Simulation summary

r2SCAN gives the (100) ordered ZnSnAs0.5P1.5 surface in C2 an E_surf of 0.81 J/m^2.